First-principles data

Crystal  Space group  Method  Remark  Energy relative to the composition-weighted average of PdCu and PtCu in their Pm-3m forms [meV/atom]
tetragonal Cu2PtPd  #123  PET-OMAD-S (machine-learned potential)  doubtful: the cell and its end members may not have kept one structure  -15.03
cubic Cu4Pt3Pd  #229  HSE12s  doubtful: it includes the strain energy of another functional's geometry  -4.287